{"compound": "tetragonal Sn2InBiTe4", "space_group": "I-4m2, No. 119", "method": "r2SCAN+rVV10", "second-order elastic constant C11 [GPa]": 121, "second-order elastic constant C12 [GPa]": 7.9, "second-order elastic constant C13 [GPa]": 6.1, "second-order elastic constant C33 [GPa]": 129, "second-order elastic constant C44 [GPa]": 12.5, "second-order elastic constant C66 [GPa]": 10.6}
{"compound": "In4AlS6", "space_group": "Cc", "method": "r2SCAN+rVV10", "shortest Al–S bond length [Å]": 2.24, "shortest In–S bond length [Å]": 2.43}
{"compound": "orthorhombic GaRuV2", "space_group": "Immm, No. 71", "system": "Mössbauer signal from 99Ru nuclei", "method": "DFT (r2SCAN)", "Ru Mössbauer shift δ (w.r.t. Ru metal) [mm/s]": -0.18, "ruthenium nuclear quadrupole coupling e²Qq [mm/s]": 0.62, "EFG tensor eigenvalue Vzz for Ru [×10²¹ V/m²]": 8.04, "Ru-site field-gradient asymmetry parameter": 0.18}
{"compound": "triclinic Fe3PaB4O12", "space_group": "P1, No. 1", "method": "r2SCAN+U", "formation energy relative to the convex hull [meV atom⁻¹]": 73, "density [g cm⁻³]": 5.11, "heat of formation with spin-orbit effects included [eV/atom]": -2.490}